Formula & Space group & Functional & Result \\
\hline
defect chalcopyrite HgAl$_2$Te$_4$ & - & r²SCAN with spin-orbit coupling & proportion of conduction band edge spin polarization along one axis, r2SCAN meta-GGA 50 %; r2SCAN spin splitting at the conduction band minimum 2 meV; spin splitting at the top of the valence band with the r2SCAN meta-GGA 0.000 meV; r²SCAN valence-band split-off gap Δ$_{so}$ 0.802 eV; coefficient of the k-linear term in the conduction-band-edge spin splitting calculated with r2SCAN 0.23 eV Å \\
alpha-HC(NH$_2$)$_2$SnI$_3$ & Amm2, #38 & r²SCAN with spin-orbit coupling & proportion of conduction band edge spin polarization along one axis, r2SCAN meta-GGA 98 %; r2SCAN spin splitting at the conduction band minimum 69 meV; conduction-band Δ$_{SO}$ (r2SCAN+SOC) 0.370 eV; single-axis spin fraction at the valence band edge in r²SCAN 68 %; spin splitting at the top of the valence band with the r2SCAN meta-GGA 83 meV \\
NaInSnTe$_4$ & I$\bar{4}$, #82 & r²SCAN with spin-orbit coupling & proportion of conduction band edge spin polarization along one axis, r2SCAN meta-GGA 50 %; r2SCAN spin splitting at the conduction band minimum 3 meV; single-axis spin fraction at the valence band edge in r²SCAN 50 %; spin splitting at the top of the valence band with the r2SCAN meta-GGA 119 meV; r²SCAN valence-band split-off gap Δ$_{so}$ 0.779 eV \\
BiIn$_2$Se$_3$I & R3m, #160 & r²SCAN with spin-orbit coupling & proportion of conduction band edge spin polarization along one axis, r2SCAN meta-GGA 50 %; r2SCAN spin splitting at the conduction band minimum 231 meV; single-axis spin fraction at the valence band edge in r²SCAN 50 %; spin splitting at the top of the valence band with the r2SCAN meta-GGA 59 meV; coefficient of the k-linear term in the conduction-band-edge spin splitting calculated with r2SCAN 2.23 eV Å \\
Ag3TeI & Cc & r²SCAN with spin-orbit coupling & proportion of conduction band edge spin polarization along one axis, r2SCAN meta-GGA 71 %; r2SCAN spin splitting at the conduction band minimum 37 meV; single-axis spin fraction at the valence band edge in r²SCAN 100 %; spin splitting at the top of the valence band with the r2SCAN meta-GGA 227 meV; Rashba coupling strength α$_R$ at the bottom of the conduction band in r2SCAN 0.69 eV Å \\
IrSbS & Pca2$_1$, #29 & r²SCAN with spin-orbit coupling & proportion of conduction band edge spin polarization along one axis, r2SCAN meta-GGA 81 %; r2SCAN spin splitting at the conduction band minimum 10 meV; single-axis spin fraction at the valence band edge in r²SCAN 100 %; spin splitting at the top of the valence band with the r2SCAN meta-GGA 82 meV; Rashba coupling strength α$_R$ at the bottom of the conduction band in r2SCAN 0.24 eV Å \\
CuInSnTe$_4$ & I$\bar{4}$, #82 & r²SCAN with spin-orbit coupling & proportion of conduction band edge spin polarization along one axis, r2SCAN meta-GGA 50 %; r2SCAN spin splitting at the conduction band minimum 9 meV; spin splitting at the top of the valence band with the r2SCAN meta-GGA 17 meV; r²SCAN valence-band split-off gap Δ$_{so}$ 0.610 eV; Rashba coupling strength α$_R$ at the bottom of the conduction band in r2SCAN 0.29 eV Å \\
BiInSe3 & R3m & r²SCAN with spin-orbit coupling & proportion of conduction band edge spin polarization along one axis, r2SCAN meta-GGA 50 %; r2SCAN spin splitting at the conduction band minimum 73 meV; spin splitting at the top of the valence band with the r2SCAN meta-GGA 91 meV; coefficient of the k-linear term in the conduction-band-edge spin splitting calculated with r2SCAN 1.26 eV Å; r2SCAN VBM valley splitting 91 meV \\